formula; system; functional; remark; transport cross-section σtr at E = 100 eV [Å²]; transport cross-section σtr at E = 300 eV [Å²]; transport cross-section σtr at E = 1000 eV [Å²]; transport cross-section σtr at E = 3000 eV [Å²]
an isolated pair of neutral Ca and Os atoms; lowest electronic state found, classical scattering by the repulsive part of the potential, by centre-of-mass energy; scalar-relativistic r²SCAN; not checked against measurements; 4.06; 2.63; 1.48; 0.781